DFT-r2SCAN gives Y3PdAl3Si2 in P-62m a heat of formation of -0.85 eV/atom.

r2SCAN+rVV10 gives BaSbSe2F in P-1, no. 2 a heat of formation of -1.94 eV/atom.

r2SCAN+U+rVV10 predicts that magnesium manganese fluoride (Mg2MnF6) in P-31m, no. 162 has a heat of formation of -3.53 eV/atom.

DFT-r2SCAN gives copper indium sulfide (Cu2InS3) in Cc, no. 9 a heat of formation of -0.53 eV/atom.

DFT-r2SCAN gives TcIr3 in P63/mmc a heat of formation of -0.17 eV/atom.

HSE06+D3 predicts that GeSb4Se7 in P-3m1, no. 164 has a heat of formation of -0.25 eV/atom.

DFT-r2SCAN gives LiY12Co6 intermetallic in Im-3, no. 204 a heat of formation of -0.04 eV/atom.

DFT-r2SCAN gives lanthanum zinc oxide (La2ZnO2) in I4/mmm, no. 139 a heat of formation of -2.49 eV/atom.

rev-vdW-DF2 gives cesium oxide (Cs4O) in I41/amd, no. 141 a heat of formation of -0.68 eV/atom.

DFT-r2SCAN predicts that silver zinc tin sulfide (Ag2ZnSnS4) in I-42m, no. 121 has a heat of formation of -0.48 eV/atom.

DFT-PBEsol predicts that Sr3Ag11 intermetallic in Immm, no. 71 has a heat of formation of -0.18 eV/atom.

optB86b-vdW gives dicalcium nitride (Ca2N) in R-3m, no. 166 a heat of formation of -0.91 eV/atom.